With r2SCAN, we obtain for Ta<sub>3</sub>GeB (Cmcm, orthorhombic) a modulus of rigidity (G) of 115 GPa, a tensile modulus of 294 GPa, a Poisson ratio of 0.28, a crystallographic density D<sub>x</sub> of 13.9 g/cc, a bulk modulus of 222 GPa and an A^U of 0.74.